Calculated properties

Formula; Space group; System; Method; Remark; Result
gallium arsenide (GaAs); F-43m, no. 216; intrinsic stacking fault (ISF) on (111); DFT (r2SCAN); -; "fault energy per unit area 53.2 mJ/m²; unrelaxed fault energy 54.8 mJ/m²"
α-Si3N4; P31c, no. 159; Zn(Si) center, Wyckoff position 6c, 4-fold coordinated by N, mean distance 1.73 Å, elemental reservoirs; rev-vdW-DF2 with HSE06 band edges; not checked against measurements; "formation energy ΔE_f with the Fermi level at the center of the bandgap 3.24 eV; lowest-formation-energy charge state at midgap -2 e"
the gas-phase ion-pair formation e⁻ + CF3CH2CHF2 → CHF2CH2⁺ (rearranged) + CF3⁻ + e⁻; -; parent molecule: 1,1,1,3,3-pentafluoropropane; CCSD(T)//ωB97X-D3(BJ); not checked against measurements; thermochemical threshold at 0 K 10.13 eV
Cu at the Σ7 (21-30)[0001] STGB in hcp Ru; -; substitutional at Ru site, 3.28 solute atoms/nm²; LAK + Landauer transport; "the same calculation in r2SCAN missed its lab check on pure metals' clean boundaries; the solute changed the boundary's structure; may not be converged"; "solute contribution to the specific grain boundary resistance 0.029 fΩ m²; RA 0.608 fΩ m²; 1 − T̄ (T̄ = mean electron transmission probability) 47.1 %; ballistic Landauer conductance per unit area 0.7750 ×10¹⁵ S/m²"
diamond (C); -; V(C) center, charge-state-specific ground-state geometry; DD-r2SCAN; -; elastic dipole P at charge -1, Fermi level at the valence band maximum, with P_ij = P δ_ij (positive for expansion of the host) 2.0 eV
one excess Rb atom in methyl-terminated silicate glass (SiCOH) having 2 methyl groups per 3 Si atoms; -; +1 charge state, average over supercells; PBEsol on r2SCAN geometries; "not checked against measurements; the glass is a bond-switching model"; migration barrier over 10 Å from the lowest-energy site 0.80 eV
gaseous RuOBr3; -; name: tribromooxoruthenium; binary-encounter-Bethe (BEB) theory on Hartree-Fock orbitals with an ωB97M-V threshold; "not checked against measurements; Hartree-Fock's electronic state may differ from DFT's"; "maximum total ionisation cross section by electron impact 16.3 Å²; E(σ_max) for electron-impact ionization 71 eV"
SiC; P63mc, no. 186; silicon vacancy in the silicon core of the 90° basal Shockley partial dislocation, 4H polytype, Burgers vector 1/3⟨1-100⟩, line along ⟨11-20⟩, glide plane (0001), core structure: glide set, with the single-period reconstruction, one defect per 12.3 Å of line; dielectric-dependent r2SCAN hybrid on r2SCAN geometries; "the same calculation in r2SCAN missed its lab check in Si; may include the metastable core's own relaxation; a neighbour fills the vacancy at the core or in the bulk"; defect–dislocation interaction energy at defect charge q = +1, with attraction counted as positive 4.02 eV
ZrCp(NMe2)3 adsorbed on amorphous Al2O3 with 7.2 OH per nm²; -; coverage 0.45 per nm², reacted: ZrC11H24N3 (with H from the surface, on O); r2SCAN+rVV10; "not checked against measurements; one small patch, and a learned potential made the glass; the surface is metastable, as it has a lower form; other products may be lower"; reactive adsorption energy E_ads vs. gas-phase adsorbate (more negative = stronger binding) -2.46 eV
substrate-free HfO2 film 5 cation layers thick, cut parallel to the (110) plane of the tetragonal P42/nmc crystal; -; orientation given in the axes of a 3.6 × 3.6 × 5.2 Å cell, both faces clean, constrained to its original symmetry; r2SCAN+rVV10; not checked against measurements; E(parent bulk) − E(monoclinic P21/c bulk) 127.8 meV per cation
titanium silicide (TiSi2); Fddd, no. 70; C54 phase, b < a < c, uniaxial tension along [100], all other stress components relaxed; DFT (r2SCAN); -; tensile modulus at low strain 326 GPa
Mo_6 on clean TiC(100); -; not reacted with the substrate; DFT-PBEsol; the same calculation in r2SCAN+rVV10 missed its lab check; energy of the heaped or upright form less the flat-lying form 1.51 eV
superlattice of alternating rutile TiO2 and SnO2 layers in the (110) orientation; -; Pm structure, 1/3 cation layers per period, no external stress; r2SCAN+rVV10; not checked against measurements; "⟨Ti–X⟩ bond length 1.948 Å; shortest nearest-neighbour bond length at Ti sites 1.815 Å; effective co-ordination number of titanium 5.1; maximum atomic displacement of Ti relative to its ideal position 0.23 Å; ⟨Sn–X⟩ bond length 2.051 Å; shortest nearest-neighbour bond length at Sn sites 2.042 Å"
bare cobalt(0001); -; reaction Ta(NMe2)5 → Ta(NMe2)4* + NMe2* (Ta(NMe2)5 = pentakis(dimethylamido)tantalum), surface cell area 0.84 nm²; rev-vdW-DF2//r2SCAN+rVV10; "r2SCAN+rVV10 missed its lab check on barriers; crowded by its periodic images"; "E_a from the adsorbed state 0.83 eV; apparent activation energy relative to the separated reactants -0.35 eV"
AlMe3 adsorbed on bare β-Ga2O3(010); -; coverage 0.73 × 10¹⁴ cm⁻², molecular state; RPA+rSE@PBEsol//r2SCAN+rVV10; "not checked against measurements; partly dissociated, with a bond stretched by over 18%; counts from the monomer, though the vapour can be largely dimers; the surface is metastable, as it has a lower form; at best metastable, as a reacted form is lower in r2SCAN+rVV10"; electronic adsorption energy ΔE_ads, exothermic negative -2.49 eV
amorphous Si2N2O (1.7 NH2/nm², 3.4 OH/nm², 3.4 NH/nm²); -; reaction O-H* + SiH4 → O-SiH3* + H2, surface cell area 1.18 nm²; r2SCAN+rVV10; "not checked against measurements; its edge-sharing tetrahedra may be unusually reactive; one patch of a glass that a learned potential made; the gaseous product is hardly bound there; the slab has a lower form"; reaction energy from the separated reactants to the adsorbed products -0.94 eV
anatase TiO2; I41/amd, no. 141; Ir(Ti) center; DD-RSH-CAM; this charge state isn't settled; "r_min(Ir–O), charge state q = +4 1.76 Å; off-center distance of the Ir dopant, charge state +4 0.10 Å; r_min(Ir–O), charge state q = +3 1.87 Å; off-center distance of the Ir dopant, charge state +3 0.08 Å; r_min(Ir–O), charge state q = +2 1.89 Å; off-center distance of the Ir dopant, charge state +2 0.01 Å"
*AlH(CH3)Cl → *Al(CH3)Cl + *H on the Al/Rh-terminated RhAl(110) facet; -; -; harmonic transition-state theory on rev-vdW-DF2; this method missed its lab check on barriers; "log10 k_f(200 °C) in s⁻¹ 13.0; log10 k_f(300 °C) in s⁻¹ 13.0; log10 k_f(400 °C) in s⁻¹ 13.1; log10 of the reverse rate constant in s⁻¹ at 300 °C, per site at unit coverages 12.9; log₁₀ of the surface reaction probability per collision from the gas phase at 300 °C 0.0"
fluorinated monoclinic ZrO2(-111), with 18.0 F per nm²; -; reaction Zr(acac)2* + 2 F* → Zr vacancy + ZrF2(acac)2(g) at a top Zr atom (originally bonded to already come out onto the surface, 6.4 Å from its site, and has 6 F), in a rebuilt form of the surface, 1.33 nm² cell; ωB97M-V//r2SCAN+rVV10; "not checked against measurements; crowded by its periodic images; includes a rearrangement of the surface; the surface has many rebuilt forms, and lower ones may exist; the surface is metastable, as it has a lower form"; desorption energy (E_des) of the etch product 3.80 eV
otherwise bare Si(001)-2×1; -; band of the Sn-H stretch of SnH bonded to three Si (one mode per cell) at the reacting site before the step Cl* + H* → HCl(g) (at neighbouring atoms of two dimers in one row (Si-Cl and Sn-H)), 2.4 nm² surface cell; r2SCAN+rVV10; -; "ν̃_harm 1865 1/cm; anharmonic wavenumber estimated from a Morse potential 1798 1/cm; harmonic freq. (deuterated, H → D) 1324 1/cm"
bare molybdenum(110); -; "reaction InMe3 → InCH3* + CH3* + CH3* (in which further bonds part too; InMe3 = trimethylindium), in-plane cell area 1.12 nm², pressure of the gas 10 Pa"; transition-state theory on optB88-vdW//r2SCAN+rVV10; "r2SCAN+rVV10 missed its lab check on sticking probabilities; an upper limit; no saddle was found; other bonds change too"; "common logarithm of the net per-site reaction rate in s⁻¹ at 150 °C, competition from other reactions ignored 4.3; common logarithm of the net per-site reaction rate in s⁻¹ at 250 °C, competition from other reactions ignored 4.3; common logarithm of the net per-site reaction rate in s⁻¹ at 350 °C, competition from other reactions ignored 4.2; common logarithm of the net per-site reaction rate in s⁻¹ at 450 °C, competition from other reactions ignored 4.2"
rutile-structured TiO2 with Al-for-Ti and F-for-O substitutions (1 and 1, respectively, per 16-f.u. supercell); -; lowest-energy ordering found, stress-free Cm structure, ideal rutile setting with a ≤ b, clamped single-domain response at 0 K; r2SCAN+rVV10 with PBEsol's Born charges and ε∞; "this method missed its lab check; the cell is polar, so this may be a frozen ferroelectric's response; undoped rutile TiO2 comes out much too soft"; "dielectric constant along c between fields of ±1 MV/cm 217; induced dipole moment per unit volume at 1 MV/cm along +c or −c, whichever is dielectrically stiffer 18.13 μC/cm²; dielectric energy density at 1 MV/cm along the stiffer of the ±c directions 7.78 J/cm³; field-induced polarisation along c at 1 MV/cm, softer sense 20.10 μC/cm²; energy storage density at 1 MV/cm in the softer direction along the c axis 8.47 J/cm³"
oxygen vacancy with incorporated chlorine near the interface between amorphous SiO2 and the amorphous InGaZnO4 beneath it; -; at a depth of 2.2 Å in amorphous InGaZnO4 from interface 1; DFT (r2SCAN); "one site in one model; a lower structure may be missing; not checked against measurements"; "passivation energy with respect to molecular Cl2 for E_F at midgap of amorphous InGaZnO4 (exothermic < 0) -1.88 eV; reaction energy of passivation by HCl with release of 1/2 H2, Fermi level at midgap of amorphous InGaZnO4 (negative = exothermic) -0.91 eV"
Co/1H-WS2 monolayer with one upper-face S monovacancy (one Co atom, no substrate); -; -; HSE06+rVV10 on r2SCAN+rVV10 geometries; not checked against measurements; "ΔE‡ for downward passage through the sheet, relative to the landing site on the upper face 4.87 eV; bottom-to-top penetration barrier (E_b) from the as-landed adsorbed state 3.39 eV"